DFT results

With DFT (r2SCAN), we obtain for the (111) RhAl2 surface [No. 225] a WF of 4.23 eV.

Calculations on Mg2FeRu3Os2Si8 [No. 2] with r2SCAN+rVV10 yield a G-modulus of 121 GPa and a Young's modulus of 300 GPa.

Calculations on KCoO2 [No. 129] with DFT (r2SCAN) yield an area-weighted mean surface energy from the Wulff construction of 0.41 J m-2, a Wulff area fraction of the main facet family of 55 %, a flatness of the minimum-surface-energy crystal shape of 2.73, a degree of elongation of the equilibrium particle shape of 1, a sphericity of the equilibrium crystal shape of 0.77 and a formation energy ΔE_f for a 5 nm crystallite of -1.405 eV per atom.

With DFT (r2SCAN), we obtain for Sc3CrC3 [No. 63] a G-modulus of 84 GPa and a Young's modulus of 212 GPa.

Calculations on CsCl-type RhZn with DFT (r2SCAN) yield a density of 10.50 g/cc, a formation energy ΔE_cp relative to the most competing phases of -41 meV atom⁻¹, an energy of cohesion of 3.89 eV per atom and a DOS at the Fermi level of 0.47 per eV per atom.

With DD-r2SCANH with spin-orbit coupling, we obtain for CsYZnTe3 [No. 63] an excess of the smallest direct bandgap over the fundamental bandgap at the DD-r2SCANH level of 0.03 eV.

With r2SCAN+rVV10, we obtain for CoSbTe2 [Immm] a maximum local magnetic moment of 1.12 μ_B, a spontaneous magnetization of 0.12 T, a magnitude of the spin polarization at the Fermi level of 92 % and an energy by which FM order is favored over the best competing order of 42 meV per magnetic atom.

Calculations on NdOsSi3 [I4mm] with DFT (r2SCAN) (remark: 4f moments left out) yield a net magnetic moment μ of 0.00 μ_B/atom.